First-principles data

According to r2SCAN+rVV10, the band of the rock of SiH2 bonded to two O (mixed with the bend of OH bonded to Si; one mode per cell) at the reacting site after the step O-SiH3* + H2O → O-SiH2(OH)* + H2 (earlier: SiH3(NiPr2) binds at O-H and loses NiPr2 as HNiPr2) on Q³ α-cristobalite SiO₂(101) surface (4.9 SiOH nm⁻²) (supercell cross-section 1.6 nm²) (remark: such values missed their lab check in r2SCAN+rVV10; the product may have lower forms) has an ω_harm of 657 cm-1 and a harmonic vibrational frequency upon H-to-D isotopic substitution of 495 cm-1.
According to r2SCAN+rVV10, the band of the Hf-Cl stretch of Cl bonded to Hf (mixed with the motion of the slab's own bonds; the lower in wavenumber of 2 such; one mode per cell) at the reacting site after the step N-H* + HfCl4 → N-HfCl3* + HCl on Si(100)-(2×1), with one NH2 and one H on each dimer, and every NH2 on the same side of the row (1.2 nm² cell) (remark: the product may have lower forms; less sure, as it couples to atoms that were held) has an ω_harm of 307 cm-1 and a harmonic vibrational frequency upon H-to-D isotopic substitution of 301 cm-1.